With HSE06, we obtain for neutral Ti_Nb in titanium niobium nitride Ti4NbN4 (space group I4/m) (36-atom supercell, elemental reference states) (remark: doubtful: it includes the strain energy of another functional's geometry) a defect formation energy of -0.74 eV. With HSE06, we obtain for a neutral Rb vacancy in RbLaS2 (space group R-3m) (28-atom cell, from the pure elements) (remark: doubtful: it includes the strain energy of another functional's geometry) a defect formation energy of 4.15 eV. With SOGGA, we obtain for a neutral C vacancy (site 2 of 2) in Hf6C3N2O (space group P-1) (36-atom cell, from the pure elements) (remark: doubtful: it includes the strain energy of another functional's geometry) a defect formation energy of 2.45 eV. With r2SCAN+D3(BJ), we obtain for neutral Se_S (site 4 of 6) in TaMoS3Se (space group P3m1) (36-atom supercell, elemental reference states) a defect formation energy of 0.39 eV. Calculations on a neutral Hg-on-Te antisite (site 3 of 5) in Hg2Zn3Te5 (space group Cm) (30-atom cell, from the pure elements) with LDA (remark: doubtful: it includes the strain energy of another functional's geometry) yield a defect formation energy of 2.63 eV. With WC, we obtain for neutral V_Zn (site 3 of 3) in magnesium cadmium zinc telluride MgCd2Zn3Te6 (space group Pmm2) (24-atom supercell, elemental reference states) (remark: doubtful: it includes the strain energy of another functional's geometry) a defect formation energy of 2.37 eV. Calculations on neutral Vac_Ti (site 3 of 3) in Ti3VSi2Ge2 (space group Pmmm) (32-atom supercell, elemental reference states) with r2SCAN yield a defect formation energy of 2.09 eV. With PET-MAD-S 1.6 (machine-learned potential), we obtain for neutral Cd_i in ordered Cd0.6Zn0.4S (space group Imm2) (30-atom supercell, elemental reference states) a defect formation energy of 3.38 eV. With HSE06, we obtain for a neutral He interstitial in PdNiGe (space group P4/nmm) (24-atom cell, from the pure elements) (remark: doubtful: it includes the strain energy of another functional's geometry) a defect formation energy of 3.44 eV. Calculations on a neutral In-on-Cu antisite (site 4 of 4) in AgCu3In (space group P-1) (30-atom cell, from the pure elements) with HSE06 (remark: doubtful: it includes the strain energy of another functional's geometry) yield a defect formation energy of 0.45 eV. With revTPSS, we obtain for neutral Sn_i in scandium zirconium tin carbide ScZrSnC (space group P-6m2) (32-atom supercell, elemental reference states) (remark: doubtful: it includes the strain energy of another functional's geometry) a defect formation energy of 3.77 eV. With optB88-vdW, we obtain for neutral P_i in Al3PAsSb (space group C222_1) (24-atom supercell, elemental reference states) (remark: doubtful: it includes the strain energy of another functional's geometry) a defect formation energy of 3.07 eV.